DFT results

- reaction MoCp(CO)2(NO)(g) + 17/18 O3(g) → Mo(s) + 5/6 CpH(g) + 2 CO2(g) + 5/6 CO(g) + NO(g): r2SCAN+rVV10//rev-vdW-DF2 (remark: this method missed its lab check, putting depositions too far uphill) reaction energy without zero-point or thermal corrections -4.88 eV, reaction Gibbs energy at 200 °C with all gaseous species at partial pressures of 1 bar -6.75 eV, reaction Gibbs energy at 300 °C with all gaseous species at partial pressures of 1 bar -7.12 eV, reaction Gibbs energy at 400 °C with all gaseous species at partial pressures of 1 bar -7.48 eV
- reaction Cu(P(CH3)3)(acac)(g) + 3/2 [AlI3]2(g) + 7/2 H2(g) → CuAl2(s) + Al(acac)I2(g) + P(CH3)3(g) + 7 HI(g), acac: acetylacetonate: rev-vdW-DF2 (remark: this method missed its lab check, putting depositions too far uphill) reaction energy without zero-point or thermal corrections 4.91 eV, reaction Gibbs energy at 200 °C with all gaseous species at partial pressures of 1 bar 2.58 eV, reaction Gibbs energy at 300 °C with all gaseous species at partial pressures of 1 bar 2.16 eV, reaction Gibbs energy at 400 °C with all gaseous species at partial pressures of 1 bar 1.74 eV
- reaction 1/2 [RhCl(PF3)2]2(g) + 1/6 SiH4(g) → Rh(s) + 2 PF3(g) + 1/6 SiCl2(g) + 2/3 HCl(g): r2SCAN+rVV10//rev-vdW-DF2 (remark: this method missed its lab check, putting depositions too far uphill) reaction energy without zero-point or thermal corrections 1.64 eV, reaction Gibbs energy at 200 °C with all gaseous species at partial pressures of 1 bar -0.15 eV, reaction Gibbs energy at 300 °C with all gaseous species at partial pressures of 1 bar -0.49 eV, reaction Gibbs energy at 400 °C with all gaseous species at partial pressures of 1 bar -0.82 eV
- net ALD reaction TiF$_4$(g) + 8 SiH$_3$Cl(g) → TiSi$_2$(s) + 12 H$_2$(g) + 2 SiF$_2$(g) + 4 SiCl$_2$(g): RPBE//rev-vdW-DF2 (remark: this method missed its lab check, putting depositions too far uphill) reaction energy without zero-point or thermal corrections 7.48 eV, reaction Gibbs energy at 200 °C with all gaseous species at partial pressures of 1 bar 1.62 eV, reaction Gibbs energy at 300 °C with all gaseous species at partial pressures of 1 bar 0.54 eV, reaction Gibbs energy at 400 °C with all gaseous species at partial pressures of 1 bar -0.55 eV
- reaction 5 RhF6(g) + 13 SiH3CH3(g) → Rh5Si3(s) + 10 SiF3CH3(g) + 39/2 H2(g) + 3 CH3(g): RPBE//rev-vdW-DF2 (remark: this method missed its lab check, putting depositions too far uphill) reaction energy without zero-point or thermal corrections -73.47 eV, reaction Gibbs energy at 200 °C with all gaseous species at partial pressures of 1 bar -82.01 eV, reaction Gibbs energy at 300 °C with all gaseous species at partial pressures of 1 bar -83.61 eV, reaction Gibbs energy at 400 °C with all gaseous species at partial pressures of 1 bar -85.25 eV
- the reaction Ru(acac)2(CO)2(g) + 2 H2(g) → Ru(s) + 9/2 C2H4(g) + 3 CO2(g), acac: acetylacetonate: RPBE//rev-vdW-DF2 (remark: this method missed its lab check, putting depositions too far uphill) reaction energy without zero-point or thermal corrections 0.51 eV, reaction Gibbs energy at 200 °C with all gaseous species at partial pressures of 1 bar -2.97 eV, reaction Gibbs energy at 300 °C with all gaseous species at partial pressures of 1 bar -3.68 eV, reaction Gibbs energy at 400 °C with all gaseous species at partial pressures of 1 bar -4.38 eV
- reaction 14 CuAl2(s) + Cu(P(CH3)3)(acac)(g) → 2/3 Al2O3(s) + 8/3 Al4C3(s) + 15 CuAl(s) + AlP(s) + 8 H2(g), acac: acetylacetonate: rev-vdW-DF2 (remark: this method missed its lab check, putting depositions too far uphill) reaction energy without zero-point or thermal corrections -9.52 eV, reaction Gibbs energy at 200 °C with all gaseous species at partial pressures of 1 bar -13.74 eV, reaction Gibbs energy at 300 °C with all gaseous species at partial pressures of 1 bar -14.25 eV, reaction Gibbs energy at 400 °C with all gaseous species at partial pressures of 1 bar -14.76 eV
- reaction 3 Ir(EtCp)(cod)(g) + 5 SiH2Cl2(g) → Ir3Si5(s) + 3 cyclo[C(CHCH3)CHCHCHCH](g) + 3 CHCCCH(g) + 6 C2H2(g) + 21/2 H2(g) + 10 HCl(g), cod: 1,5-cyclooctadiene: rev-vdW-DF2 (remark: this method missed its lab check, putting depositions too far uphill) reaction energy without zero-point or thermal corrections 34.38 eV, reaction Gibbs energy at 200 °C with all gaseous species at partial pressures of 1 bar 13.30 eV, reaction Gibbs energy at 300 °C with all gaseous species at partial pressures of 1 bar 9.61 eV, reaction Gibbs energy at 400 °C with all gaseous species at partial pressures of 1 bar 5.88 eV
- the reaction WO2Cl2(g) + 5 SiH2Cl2(g) → WSi2(s) + SiCl2(g) + 2 SiO(g) + 10 HCl(g): rev-vdW-DF2 (remark: this method missed its lab check, putting depositions too far uphill) reaction energy without zero-point or thermal corrections 9.80 eV, reaction Gibbs energy at 200 °C with all gaseous species at partial pressures of 1 bar 5.23 eV, reaction Gibbs energy at 300 °C with all gaseous species at partial pressures of 1 bar 4.33 eV, reaction Gibbs energy at 400 °C with all gaseous species at partial pressures of 1 bar 3.44 eV
- reaction NiCp(NO)(g) + 2 SiH4(g) → NiSi2(s) + CpH(g) + 7/2 H2(g) + NO(g): rev-vdW-DF2 (remark: this method missed its lab check, putting depositions too far uphill) reaction energy without zero-point or thermal corrections -0.41 eV, reaction Gibbs energy at 200 °C with all gaseous species at partial pressures of 1 bar -1.89 eV, reaction Gibbs energy at 300 °C with all gaseous species at partial pressures of 1 bar -2.18 eV, reaction Gibbs energy at 400 °C with all gaseous species at partial pressures of 1 bar -2.48 eV
- balanced reaction 2 Ru(CO)$_4$ + 3 SiH$_3$N(CH$_3$)$_2$ → Ru$_2$Si$_3$ + 3 CH$_3$NCH$_2$ + 8 CO + 6 H$_2$ (solid Ru$_2$Si$_3$, all other species gaseous): optB88-vdW//rev-vdW-DF2 (remark: this method missed its lab check, putting depositions too far uphill) reaction energy without zero-point or thermal corrections 5.20 eV, reaction Gibbs energy at 200 °C with all gaseous species at partial pressures of 1 bar -3.10 eV, reaction Gibbs energy at 300 °C with all gaseous species at partial pressures of 1 bar -4.61 eV, reaction Gibbs energy at 400 °C with all gaseous species at partial pressures of 1 bar -6.11 eV
- overall reaction IrF$_6$(g) + 3 HCHO(g) → Ir(s) + 3 CO(g) + 6 HF(g): r2SCAN+rVV10//rev-vdW-DF2 (remark: this method missed its lab check, putting depositions too far uphill) reaction energy without zero-point or thermal corrections -4.52 eV, reaction Gibbs energy at 200 °C with all gaseous species at partial pressures of 1 bar -8.03 eV, reaction Gibbs energy at 300 °C with all gaseous species at partial pressures of 1 bar -8.72 eV, reaction Gibbs energy at 400 °C with all gaseous species at partial pressures of 1 bar -9.43 eV